Computed values

| compound | symmetry | system | functional | remark | result |
|---|---|---|---|---|---|
| Mg₂Mn₃O₈ (magnesium manganese oxide) | No. 12 | temperature: 300 | DFT (r2SCAN) | without scattering by spins | lattice thermal conductivity along the most conductive direction at 300 K (BTE, r2SCAN) 22.79 W/m-K; average LTC at 300 K excluding isotope scattering, from r2SCAN Boltzmann transport calculations 18.21 W/m-K; κ_lat along the a axis at 300 K from the phonon Boltzmann equation in r2SCAN 13.63 W/m-K; b-axis lattice thermal conductivity at 300 K from the Boltzmann transport equation with r2SCAN 19.23 W/m-K; c-axis phonon thermal conductivity κ_ph at T = 300 K (Boltzmann transport equation, r²SCAN meta-GGA) 22.77 W/m-K |
| Hf₄Ta₃Mo₄Os intermetallic | No. 12 | - | DFT (r2SCAN) | - | mean atomic volume 18 A^3/atom |
| Bi₄TaV₃O₁₆ (bismuth tantalum vanadium oxide) | No. 5 | - | r2SCAN+U | - | bulk modulus 114 GPa |
| TaSi2 | I4/mmm | - | G0W0 from r2SCAN | - | inelastic lifetime τ of 2 eV electrons in the G0W0 approximation 17.1 fs; inelastic mean free path (IMFP) of 2 eV electrons from G₀W₀ 14.5 nm; inelastic mean free path (IMFP) of 5 eV electrons from G₀W₀ 2.5 nm; G0W0 quasiparticle lifetime of holes 2 eV below the Fermi level 8.9 fs; hole IMFP at 2 eV (G0W0) 5.0 nm |
| ZrTi₃O₈ (zirconium titanium oxide) | No. 3 | (1 1 0)-oriented surface | DFT (r2SCAN) | - | surface energy γ 1.2 J m⁻² |
| BiAlSiS₄ | No. 68 | - | DFT (r2SCAN) | - | bulk modulus 18 GPa |
| orthorhombic CZGS | - | - | Boltzmann equation in r2SCAN | - | wave-like tunneling fraction of the lattice thermal conductivity at 300 K from the Boltzmann transport equation with r2SCAN 2.01 %; lattice thermal conductivity anisotropy ratio κ_max/κ_min at 300 K (BTE, r2SCAN) 1.22; lowest directional κ_L at 300 K (r2SCAN, phonon BTE) 7.64 W/m-K; mean fractional phonon linewidth at T = 300 K from r²SCAN Boltzmann transport calculations 2.62 %; avg. lattice thermal conductivity (LTC) at 300 K with the r2SCAN meta-GGA 8.65 W/m-K |
| MnRuAl₃ intermetallic | No. 107 | - | DFT (r2SCAN) | - | ΔH_f -0.5 eV/atom |